DFT results

With PBEsol ΔSCF on r2SCAN+rVV10 geometries, we obtain for a surface Co atom (bonded to 9 Co, and to C of the adsorbate; 0.1 Å above the adsorbate-free surface's top heavy atom; one of 3 alike) beside reacted AlHMe2 (split into CH3Al (on Co), H (on Co) and CH3 (on Co)) on clean Co(0001) surface (adsorbed at a surface density of 1.19 × 10¹⁴ per cm²) (remark: its lab check passed, but had no case like this; other products may be lower; about the mean of a spin-split line) a Co 2p3/2 chemical shift referenced to the substrate's own Co 2p3/2 line of -0.12 eV.
Calculations on a Co atom (bonded to 5 C and Co) of intact adsorbed dicobalt hexacarbonyl tert-butylacetylene on bare, unpassivated (0001) surface of the α polymorph of Al2O3 (adsorbed at a surface density of 0.73 × 10¹⁴ per cm²) with r2SCAN ΔSCF on r2SCAN+rVV10 geometries (remark: not checked against measurements; a bond of the surface opens; less sure for a transition metal in a compound) yield a core-level Co 2p3/2 binding-energy shift (relative to Co bonded to 5 C and Co in gaseous CCTBA) of -0.03 eV, an initial-state part of the Co 2p3/2 shift (relative to Co bonded to 5 C and Co in gaseous CCTBA) of 0.89 eV and a final-state (screening) part of the Co 2p3/2 shift (relative to Co bonded to 5 C and Co in gaseous CCTBA) of -0.92 eV.
With HSE06 ΔSCF on r2SCAN+rVV10 geometries, we obtain for a Co atom (in C2CoNO3; bonded to N and 2 C, and to N of the surface) of the adsorbed product of the step Co(CO)3(NO) → Co(CO)2(NO)* + CO on NH2/NH-terminated β-Si3N4(0001) with 6.0 NH2 nm⁻² and 6.0 NH nm⁻² (adsorbed at a surface density of 0.67 × 10¹⁴ per cm²) (remark: not checked against measurements; the product may have lower forms; less sure, as electrons probably drifted into a level that the hole pulls down; less sure for a transition metal in a compound) a Co 2p3/2 core-level binding energy shift ΔE_B referenced to Co coordinated by N and 3 C in the free Co(CO)3(NO) molecule of -2.99 eV.
Calculations on a Co atom (in C11H10Co2O5; bonded to 4 C and Co, and to Ir of the surface) of the adsorbed product of the step CCTBA → CO* + C11H10Co2O5* (CCTBA dissociates at its Co-C bond) on clean Ir(111) surface (adsorbed at a surface density of 0.98 × 10¹⁴ per cm²) with RPBE ΔSCF on r2SCAN+rVV10 geometries (remark: not checked against measurements; the product may have lower forms; less sure for a transition metal in a compound) yield a core-level Co 2p3/2 binding-energy shift (relative to Co bonded to 5 C and Co in gaseous CCTBA, after adding the adsorbate-free surface's work function) of -2.73 eV.